Q: What does HSE06 give for a C atom (bonded to 1 H at 1.10 Å and 3 Si at 1.83 to 1.86 Å; 0.8 Å into the 4H-SiC from the interface) in a stack of SiO₂/4H-SiC(11-20) stack (remark: one small model of the interface)?
A: The C IAO charge (ground state) is -1.04 e.